Q: What does r2SCAN+rVV10 give for the band of the O-H stretch of hydrogen-bonded OH bonded to Al and Si (one mode per cell) at the reacting site after the step O-SiMe3* + AlCl3 → O-AlCl2* + SiMe3Cl (earlier: SiMe3(NMe2) binds at O-H and loses NMe2 as HNMe2) on α-cristobalite SiO2(101) with 4.9 single silanols per nm² (1.6 nm² cell) (remark: such values missed their lab check in r2SCAN+rVV10; the product may have lower forms)?
A: The harmonic frequency is 3352 cm-1 and the harmonic vibrational frequency upon H-to-D isotopic substitution is 2441 cm-1.